the gas-phase ion-pair formation e⁻ + HfCp2(OMe) → HfCp2⁺ + OCH3⁻ + e⁻ was studied in PBE0-D3(BJ)//ωB97X-D3(BJ) (remark: not checked against measurements), where its thermochemical threshold at 0 K equals 8.75 eV. the gas-phase DEA reaction C2F3Br + e⁻ → C2F3⁻ + Br (parent molecule: bromotrifluoroethylene) was studied in r²SCAN-D4//ωB97X-D3(BJ) (remark: not checked against measurements), where its thermochemical threshold at 0 K equals 1.30 eV. An O atom (bonded to 2 In and 1 Ga; 3.47 Å from the defect) at interstitial H (charge +1; as a hydroxyl; nearest metals Ga at 2.3 Å, Ga at 2.5 Å, In at 2.7 Å, In at 3.1 Å and In at 3.3 Å) in amorphous indium-gallium oxide (2:1 In:Ga) was studied in r²SCAN (remark: not checked against measurements; a learned potential made the glass; includes a lasting rearrangement of the glass; without the cell's charged background, about 0.2 eV higher per unit of positive charge; with the core hole its sign may differ), where its initial-state contribution to the O 1s binding energy shift from the average over O atoms in the defect-free film equals -0.34 eV and its initial-state oxygen 1s core-electron binding energy minus that of the same atom without the defect equals -0.21 eV. Within GGA-PBEsol, the hcp Ru(0001) / Y-terminated CrB-type YSi(010) junction (stacking from bottom to top, 16:6 coincidence cell, strain ≤ 1.4%, close-packed rows rotated by 23° from one crystal to the next) (remark: the same calculation in r2SCAN missed its lab check; an idealized interface) is found to have an interfacial work of adhesion, YSi overlayer on Ru of 2.67 J/m2. isolated Li atom on substrate-free single-layer h-BN with a 21.8° misorientation tilt boundary of pentagons and heptagons having homonuclear N-N bonds was studied in r²SCAN+rVV10 (remark: not checked against measurements; from below, a trap on the path costs more to leave), where its crossing barrier from the upper face to the lower face, with the landed adatom as initial state equals 1.39 eV and its permeation barrier through the sheet from the lower side, relative to the adsorption site where the atom lands equals 1.44 eV. Pca2_1 ZrO2:Ge (6.25% of cation sites) with the dopants placed in successive adjacent cation planes perpendicular to the polar phase's c axis (zero stress, Zr30Ge2O64 supercell, homogeneous switching via Pbcm with O atoms crossing the cation planes) was studied in r²SCAN+rVV10, where its mean anion–cation relative displacement equals 0.813 Å and its average dynamical charge per anion along the switching path equals -2.03 e. A C atom (in C8H10O2Ru; bonded to 2 H, C and Ru; one of 2 alike) of the adsorbed product of the step Ru(dmbd)(CO)3 → Ru(dmbd)(CO)2* + CO* (dmbd = 2,3-dimethylbutadiene) on bare Pt(111) (coverage 0.94 per nm²) was studied in RPBE ΔSCF on r²SCAN+rVV10 geometries (remark: not checked against measurements; the program warned about the relaxation's electronic state; the product may have lower forms), where its core-level C 1s binding-energy shift (relative to C bonded to 2 H, C and Ru in gaseous Ru(dmbd)(CO)3, after adding the adsorbate-free surface's work function) equals -0.87 eV. Within transition-state theory on rev-vdW-DF2//r²SCAN+rVV10, the reaction O-H* + SiPh(OMe)3 → O-SiPh(OMe)2* + MeOH (SiPh(OMe)3 = trimethoxy(phenyl)silane) on non-crystalline SiO2 with 4.1 surface OH groups per square nanometer (surface cell area 1.45 nm², p = 10 Pa) (remark: this method missed its lab check on sticking probabilities; one patch of a glass that a learned potential made; the slab has a lower form) is found to have an Arrhenius activation energy of the reaction from the adsorbed state at 250 °C of 1.27 eV, a log10[k(250 °C)/s⁻¹] for the adsorbed precursor state reacting of -1.4, a log10 of the reverse rate constant in s⁻¹ at 250 °C of -1.0 and a log10 of the reactive sticking coefficient at 250 °C of -9.2. the aqueous cleavage of the Si-Si bond of SiH(OH)2-SiH3 (a cluster model of silicon) by HF (3 further explicit waters, etchant at 1 mol/L, an alternative to the lowest path found, associative path) was studied in ωB97M-V/C-PCM//B3LYP-D4 (remark: this method missed its lab check), where its ΔG‡ at 25 °C (maximum rise in G from the reactants or any prior minimum) equals 89.9 kJ/mol. O at the (11-21)[1-100] symmetric tilt grain boundary in hcp Ru (interstitial, 2.39 solute atoms per nm²) was studied in PBEsol + Landauer transport (remark: the same calculation in r2SCAN missed its lab check on pure metals' clean boundaries), where its change in specific resistance relative to the clean grain boundary equals 0.161 fΩ m², its Sharvin-corrected specific resistance equals 0.558 fΩ m², its electron reflection coefficient R (mean) equals 46.6 % and its G/A (Landauer) equals 0.8337 ×10¹⁵ S/m². Si(OEt)4 adsorbed on Si(100)-(2×1), with one F on each dimer atom (molecularly adsorbed at 0.85 per nm²) was studied in r²SCAN+rVV10 (remark: at best metastable, as a reacted form is lower in r2SCAN+rVV10), where its Bader net charge on the adsorbed molecule or its fragments equals 0.05 e and its shift in the local vacuum level above the surface upon adsorption equals -0.89 eV. Within a collision-limit estimate on CCSD(T)//PBE0-D3(BJ), the gas-phase reaction Ti(NH2)(NMe2)3 → Ti(NMe2)3 + NH2 (remark: not checked against measurements) is found to have a maximum possible log10 k∞ at 200 °C, k∞ in s⁻¹ of -25.1, a maximum possible log10 k∞ at 300 °C, k∞ in s⁻¹ of -17.7 and a maximum possible log10 k∞ at 400 °C, k∞ in s⁻¹ of -12.5. Within RPBE on r²SCAN geometries, the O knock-on in HfO2 (baddeleyite-type monoclinic phase with a < b < c and β = 99°, 192-atom cell, T = 0 K, one run, primary knock-on atom bonded to 4 Hf, launched with 20.6 eV at ~3° off [001] and 50° from head-on with a bonded neighbour, aimed to miss the O atom 2.6 Å ahead by 0.2 Å) (remark: not checked against measurements; may be off, as a trajectory didn't conserve energy well) is found to have an excess potential energy ΔE_pot over the pristine lattice at the trajectory's highest-energy snapshot of 15.81 eV. Within PBE0-D3(BJ)//ωB97X-D3(BJ), the gas-phase ion-pair formation e⁻ + CoCl2(NCMe) → CoCl2⁻ + MeCN⁺ + e⁻ (NCMe: acetonitrile) (remark: not checked against measurements) is found to have a thermochemical threshold at 0 K of 10.27 eV. Within rev-vdW-DF2, CH2CH2CCCHCHC adsorbed on Ir(211) is found to have a shortest C–Ir bond length between adsorbate and surface of 1.99 Å and a longest C–C bond in the adsorbed species of 1.53 Å. Within GGA-PBEsol, SrSnO3 crystallizing in the ilmenite structure type (stress σ = 0) (remark: not checked against measurements; the ilmenite-type cell's phonons weren't tested) is found to have an energy relative to perovskite of 213.6 meV per formula unit.